Simulation summary

r²SCAN+rVV10 run on P63/mcm Nb5N6(10-10) on Fd-3m Si(100) finished: closest atomic contact across the interface = 1.80 Å, dipole-induced potential shift at the interface = -1.14 eV
r²SCAN+rVV10 run on monolayer MoSSe (S side down)/Ti(11-20) interface (remark: the sheet didn't stay whole) finished: unrelaxed work of separation W_sep = 4.814 J/m2, interface distance d = 1.418 Å, contact work function = 3.330 eV, vacuum level change (sheet-covered minus bare surface) = 1.299 eV